{"compound": "HfNbC2", "space_group": "P4/mmm", "method": "AM05", "bulk modulus [GPa]": 290}
{"compound": "rhombohedral Co3Pd2", "space_group": "R-3m, #166", "method": "MEAM (force field)", "bulk modulus [GPa]": 250}
{"compound": "monoclinic Zr2BaO5", "space_group": "C2/m, #12", "method": "SevenNet-0+D3(BJ) (machine-learned potential)", "bulk modulus [GPa]": 116}
{"compound": "rhombohedral Hg5Mg3Se2Te6", "space_group": "R3m, #160", "method": "PET-OMat-S (machine-learned potential)", "bulk modulus [GPa]": 35}
{"compound": "rhombohedral ordered AlP0.6As0.4", "space_group": "R3m, #160", "method": "PET-OMat-S (machine-learned potential)", "bulk modulus [GPa]": 75}
{"compound": "hexagonal CaCuP", "space_group": "P-62m, #189", "method": "PET-OMAD-S+D3(BJ) (machine-learned potential)", "bulk modulus [GPa]": 97}
{"compound": "trigonal Sn2ZrHfS8", "space_group": "P3m1, #156", "method": "PBE+D3(BJ)", "bulk modulus [GPa]": 37}
{"compound": "tetragonal lead monosulfide", "space_group": "I4/mmm, #139", "method": "rev-vdW-DF2", "bulk modulus [GPa]": 57, "measured": "PbS (rocksalt (B1), Fm-3m): bulk modulus = 62.8 GPa"}
{"compound": "cubic Co6FeMn", "space_group": "Fm-3m, #225", "method": "SevenNet-l3i5 (machine-learned potential)", "bulk modulus [GPa]": 141}
{"compound": "triclinic Sc2CdS4", "space_group": "P1, #1", "method": "MACE-MPA-0 (machine-learned potential)", "bulk modulus [GPa]": 25}
{"compound": "tetragonal VCoSr2O6", "space_group": "P4/mmm, #123", "method": "PET-OMat-S (machine-learned potential)", "bulk modulus [GPa]": 123}
{"compound": "Fe13Mn3", "space_group": "P4/mmm", "method": "PET-OMat-S (machine-learned potential)", "bulk modulus [GPa]": 150}
{"compound": "orthorhombic SnSeO4", "space_group": "Pnma, #62", "method": "GGA-PBEsol", "bulk modulus [GPa]": 22}
{"compound": "tetragonal Ru9MoNb2", "space_group": "P4/mmm, #123", "method": "PET-OMat-S (machine-learned potential)", "bulk modulus [GPa]": 262}
{"compound": "Mg2Pb", "space_group": "Fm-3m", "method": "r²SCAN+D3(BJ)", "bulk modulus [GPa]": 45, "measured": "bulk modulus = 38.6 GPa"}
{"compound": "cubic WNa2S4", "space_group": "Fd-3m, #227", "method": "PET-MAD-S 1.6 (machine-learned potential)", "bulk modulus [GPa]": 30}
{"compound": "cubic GaFe4S8", "space_group": "F-43m, #216", "method": "PET-OMat-S (machine-learned potential)", "remark": "not the ground state", "bulk modulus [GPa]": 58}
{"compound": "trigonal BiCd2AsS6", "space_group": "P-31c, #163", "method": "PET-MAD-S 1.6 (machine-learned potential)", "bulk modulus [GPa]": 45}
{"compound": "rhombohedral Ga5PAsSb3", "space_group": "R3m, #160", "method": "PET-OMat-S (machine-learned potential)", "bulk modulus [GPa]": 51}
{"compound": "wurtzite HgSe", "space_group": "P63mc", "method": "PET-OMAD-S (machine-learned potential)", "bulk modulus [GPa]": 49, "measured": "HgSe (zincblende, F-43m): bulk modulus = 50 GPa"}
{"compound": "trigonal SnSSe", "space_group": "P-3m1, #164", "system": "same cell size and shape as ZrSSe", "method": "PBE+D3(BJ)", "bulk modulus [GPa]": 44}
{"compound": "fcc cobalt metal", "method": "CHGNet 0.3.0 (machine-learned potential)", "bulk modulus [GPa]": 121, "measured": "bulk modulus = 187 GPa (fcc)"}
{"compound": "cubic TiPbBa2O6", "space_group": "Fm-3m, #225", "method": "MACE-MPA-0 (machine-learned potential)", "bulk modulus [GPa]": 131}
{"compound": "rhombohedral Zn3PtSiS2", "space_group": "R-3m, #166", "method": "PET-OMat-S (machine-learned potential)", "bulk modulus [GPa]": 53}